an O vacancy near the interface of SiO2 on the polar faces of 4H-SiC, 3.1 Å into the amorphous SiO2 from interface 1, the Si face, (0001), of 4H-SiC against SiO2, total charge 0, reaction: Si-Si + a free H atom → Si• + H-Si, or a bridge of H
functional: r2SCAN + transition-state theory with a kT/h prefactor
remark: one path at one site in one model; the reactants have a lower arrangement; not checked against measurements
order of magnitude, log10(k/s⁻¹), of the forward rate with zero-point vibrational energy correction at 125 °C: 3.1
order of magnitude, log10(k/s⁻¹), of the forward rate with zero-point vibrational energy correction at 400 °C: 7.3